Simulation summary

We ran HSE06 on a beryllium-for-aluminum substitution complexed with a hafnium-for-aluminum substitution (Be<sub>Al</sub>–Hf<sub>Al</sub>) in 2H-aluminum nitride (charge -1, spin 1/2, about C1 symmetry, nucleus: Al with 4 N at 1.87 to 1.90 Å, 5.36 Å from the atom with the most spin) and found that its ²⁷Al C<sub>Q</sub> is 2.42 MHz, its quadrupole asymmetry parameter is 0.66, its Voronoi spin population of the atom is 0.006 electrons, its atomic s spin population ρ<sub>s</sub> (PAW sphere) is 0.002 electrons, its p contribution to the site's PAW-sphere spin magnetisation is 0.002 electrons and its d-projected spin magnetization within the atom's PAW sphere is 0.001 electrons.